Calculated properties

Pd6AgAu5 in Cmmm; DFT-r2SCAN; Pd 4d partial density of states at the Fermi level per eV per Pd atom 0.71; Ag 4d partial density of states at the Fermi level per eV per Ag atom 0.12; Au 5d partial density of states at the Fermi level per eV per Au atom 0.34
monoclinic Na3CeSn2Se6 in C2/m; r²SCAN+rVV10; Ce 5d partial density of states at the Fermi level per eV per Ce atom 0.28; Ce 4f partial density of states at the Fermi level per eV per Ce atom 1.64; Sn 5s partial density of states at the Fermi level per eV per Sn atom 0.59; Sn 5p partial density of states at the Fermi level per eV per Sn atom 0.024; Se 4p partial density of states at the Fermi level per eV per Se atom 0.34
orthorhombic CaAg2Zn in Cmcm; DFT-r2SCAN; Ca 3d partial density of states at the Fermi level per eV per Ca atom 0.45; Ag 4d partial density of states at the Fermi level per eV per Ag atom 0.034; Zn 3d partial density of states at the Fermi level per eV per Zn atom 0.005
CuAg2Au8 in C2/m; DFT-r2SCAN; Cu 3d partial density of states at the Fermi level per eV per Cu atom 0.12; Ag 4d partial density of states at the Fermi level per eV per Ag atom 0.051; Au 5d partial density of states at the Fermi level per eV per Au atom 0.081